{"compound": "ZnO(0001) (wurtzite, hydroxylated, 5.6 bridging OH/nm²)", "system": "N atom (in C4H12InN2; bonded to 2 C and In, and to Zn of the surface) of the adsorbed product of the step O-H* + In(NMe2)3 → O-In(NMe2)2* + HNMe2, adsorbate coverage of 0.92 per nm²", "method": "r2SCAN ΔSCF on r2SCAN+rVV10 geometries", "remark": "not checked against measurements; the slab has an unscreened polarization field; the product may have lower forms", "core-level N 1s binding-energy shift (relative to N bonded to 2 C and In in gaseous In(NMe2)3) [eV]": -1.93, "initial-state part of the N 1s shift (relative to N bonded to 2 C and In in gaseous In(NMe2)3) [eV]": -0.84, "final-state (screening) part of the N 1s shift (relative to N bonded to 2 C and In in gaseous In(NMe2)3) [eV]": -1.09}
{"compound": "wurtzite aluminum nitride", "space_group": "P6₃mc", "system": "(Be_Al–Ti_Al) defect complex, charge 0, atom: N with 1 Ti at 1.88 Å, 2 Al at 1.89 Å and 1 Be at 1.93 Å, 1.9 Å from the defect", "method": "HSE06 ΔSCF on r2SCAN geometries", "remark": "such values missed their lab check", "core-level N 1s binding-energy shift (relative to the perfect crystal) [eV]": -0.14}
{"compound": "clean β-Ga₂O₃(010) surface", "system": "N atom (bonded to 2 C and Hf, and to Ga of the surface; N-C 1.49 to 1.50 Å, N-Hf 2.20 Å, N-surface Ga 2.02 Å) of intact adsorbed HfCp(NMe2)3, adsorbate coverage of 0.73 per nm²", "method": "r2SCAN ΔSCF on r2SCAN+rVV10 geometries", "remark": "not checked against measurements; the surface is metastable, as it has a lower form; partly dissociated, with a bond stretched by over 18%; a bond of the surface opens", "core-level N 1s binding-energy shift (relative to N bonded to 2 C and Hf in gaseous HfCp(NMe2)3, a mean over 3 such atoms) [eV]": 1.91, "initial-state part of the N 1s shift (relative to N bonded to 2 C and Hf in gaseous HfCp(NMe2)3, a mean over 3 such atoms) [eV]": 2.98, "final-state (screening) part of the N 1s shift (relative to N bonded to 2 C and Hf in gaseous HfCp(NMe2)3, a mean over 3 such atoms) [eV]": -1.07}
{"compound": "α-quartz SiO₂(0001) surface at a geminal hydroxyl coverage of 9.7 nm⁻²", "system": "N atom (in C6H20AlN3; bonded to 2 C and Al) of reacted Al(NMe2)3 (turned into C6H20AlN3 (with H2 from the slab, on O)), adsorbate coverage of 0.70 per nm²", "method": "PBEsol ΔSCF on r2SCAN+rVV10 geometries", "remark": "not checked against measurements; other products may be lower", "core-level N 1s binding-energy shift (relative to N bonded to 2 C and Al in gaseous Al(NMe2)3) [eV]": 0.38}